Q: What does Stillinger-Weber (force field) give for Zn₂Cd₂SSeTe₂ (space group No. 38)?
A: The bulk modulus K is 60 GPa.

Q: What does r²SCAN give for BaSrPtGe (space group R3m)?
A: The near-Fermi-level density of states (DOS, window half-width ≈ 0.2 eV) is 0.625 states/eV per atom and the Fermi-surface average of v_F is 3.173 10⁵ m/s.

Task: estimate the optPBE-vdW result for the Zn_{Ga} defect in In₃Ga₂P₂Sb₃ (space group No. 5) (sublattice concentration 1/6) (remark: doubtful: it includes the strain energy of another functional's geometry).
Answer: substitutional energy 0.5 eV

Task: estimate the vdW-DF2 result for the Sc_{Ge} defect in phenacite-type germanium(IV) nitride (sublattice concentration 1/12).
Answer: net spin magnetic moment per cell 0.921 μB and maximum spin magnetic moment on a single atom 0.209 μB

Task: estimate the PBEsol+D3(BJ) result for Sn4S5 (space group I4/m).
Answer: near-Fermi-level density of states (DOS, window half-width ≈ 0.4 eV) 0.412 states/eV per atom

Q: What does HSE give for Ba₃Sr₃Ca (space group No. 176)?
A: The near-Fermi-level density of states (DOS, window half-width ≈ 0.4 eV) is 1.238 states/eV per atom.

Q: What does GGA-PBEsol give for Pb substituting for Al in In3Ga2AlAs6 (space group Pm) (1 in 4) (remark: doubtful)?
A: The substitutional energy is 1.5 eV.

Q: What does HSE give for the Fe_{Te} defect in tellurium dioxide (space group No. 15) (sublattice concentration 1/8)?
A: The calculated maximum bandgap in the neighbourhood of the Fermi energy is 1.369 eV, the calculated HOMO-LUMO gap is 1.369 eV, the net spin magnetic moment per cell is 4 μB and the maximum spin magnetic moment on a single atom is 3.562 μB.
In the lab, undoped TeO2 (amorphous) shows an optical gap of 3.79 eV (UV optical absorption).

Task: estimate the GGA-PBEsol result for RhCu₂ (space group No. 164).
Answer: mean atomic volume 12 Å³ per atom

Q: What does HSE give for the In_{Al} defect in Hf₃AlN (space group No. 63) (sublattice concentration 1/6)?
A: The near-Fermi-level density of states (DOS, window half-width ≈ 0.4 eV) is 0.376 states/eV per atom.

Q: What does HSE12 give for the v_{Pd}[0] defect (site 4 of 4) in Pd₉Ni₂Te (space group No. 123) (24-atom simulation cell)?
A: The maximum spin magnetic moment on a single atom is 1.678 μB.

Q: What does HSE give for the (010) surface of HfAu5 (space group Cmmm) (18.1 Å film)?
A: The vacuum work function is 4.9 eV.

Task: estimate the GGA-PBEsol result for TiPt₂Ga (space group No. 194).
Answer: near-Fermi-level density of states (DOS, window half-width ≈ 0.2 eV) 0.526 states/eV per atom, VRH shear modulus G 59.61 GPa, VRH Young's modulus 162.9 GPa, elastic constant C11 315.9 GPa, elastic constant C12 164.7 GPa and elastic constant C13 132.2 GPa

Q: What does GGA-PBEsol give for the K_{La} defect in LaCo₂BP (space group No. 107) (sublattice concentration 1/5)?
A: The near-Fermi-level density of states (DOS, window half-width ≈ 0.4 eV) is 0.573 states/eV per atom.

Q: What does GGA-PBEsol give for the Nb_{Ta} defect (site 1 of 3) in a sheet of Ta₅S₈ (sublattice concentration 1/10)?
A: The substitutional energy is -0.4 eV.

Task: estimate the r²SCAN result for the v_{Cs}[0] defect (site 1 of 2) in Cs₃As₂Cl₉ (space group No. 164) (28 atoms per supercell, pure elements as reference).
Answer: formation energy E_f 5.2 eV

Task: estimate the r²SCAN result for BaAg₂In₂ (space group No. 129).
Answer: near-Fermi-level density of states (DOS, window half-width ≈ 0.2 eV) 0.629 states/eV per atom

Q: What does HSE give for Cu₂₁SiGe₂ (space group No. 71)?
A: The formation energy per atom is 0.0 eV/atom.

Q: What does GGA-PBEsol give for HfNb₇Al₂C₆ (space group No. 156)?
A: The near-Fermi-level density of states (DOS, window half-width ≈ 0.4 eV) is 0.243 states/eV per atom, the VRH shear modulus G is 157.8 GPa, the VRH Young's modulus is 383.3 GPa, the elastic constant C11 is 445.0 GPa, the elastic constant C12 is 123.1 GPa and the elastic constant C13 is 129.7 GPa.

Task: estimate the HSE result for Pb substituting for Ca in CaCuBN (space group P4/nmm) (1 in 8).
Answer: near-Fermi-level density of states (DOS, window half-width ≈ 0.4 eV) 0.216 states/eV per atom

Task: estimate the r²SCAN result for the In_{Cd} defect in TlCdZrF₇ (space group No. 63) (sublattice concentration 1/4).
Answer: substitutional energy 1.2 eV

Q: What does MACE-MPA-0 (machine-learned potential) give for Rh substituting for Co in Co2CuSi2 (space group P4/mbm) (1 in 12)?
A: The substitutional energy is -0.2 eV.

Task: estimate the r²SCAN result for Sr2Bi2O2S3 (space group C2/m).
Answer: formation energy per atom -1.7 eV/atom

Task: estimate the HSE result for the Fe_{Co} defect in Hf₂CoGe₂ (space group No. 65) (sublattice concentration 1/6) (remark: doubtful: it includes the strain energy of another functional's geometry).
Answer: substitutional energy -4.1 eV

Task: estimate the HSE result for In substituting for Al (next to 8 Al and 4 Nb) in Ti2NbAl5 (space group I4/mmm) (1 in 25) (remark: doubtful: it includes the strain energy of another functional's geometry).
Answer: substitutional energy 0.9 eV

Task: estimate the optPBE-vdW result for the Sc₂NS (112̄0) surface (space group No. 194) (8.3 Å thick film) (remark: doubtful: it includes the strain energy of another functional's geometry).
Answer: specific surface energy 1.7 J m⁻²

Q: What does r²SCAN give for the B_{Be} defect in BeZn₃Se₄ (space group No. 121) (sublattice concentration 1/4)?
A: The substitutional energy is 3.9 eV.

Task: estimate the r²SCAN+D3(BJ)-ATM result for NbVN2 (space group P-6m2).
Answer: near-Fermi-level density of states (DOS, window half-width ≈ 0.4 eV) 0.313 states/eV per atom

Q: What does GGA-PBEsol give for the Hf₅TiN₅ (100) surface (space group No. 12) (9.4 Å thick film)?
A: The specific surface energy is 3.1 J m⁻².

Q: What does optB88-vdW give for Co4Hf2SiGe3 (space group Amm2) (remark: doubtful: it includes the strain energy of another functional's geometry)?
A: The energy relative to the composition-weighted average of Co₂HfSi₂ and Co₂HfGe₂ in their I4/mmm forms is 0.271 meV/atom.

Task: estimate the r²SCAN+SOC result for the Si_{Ga} defect in PtAuGa₂ (space group No. 164) (8.33% Si-doped).
Answer: near-Fermi-level density of states (DOS, window half-width ≈ 0.4 eV) 0.362 states/eV per atom

Task: estimate the GAM result for Ag₅AuCu₁₀ (space group No. 71).
Answer: mean atomic volume 15 Å³ per atom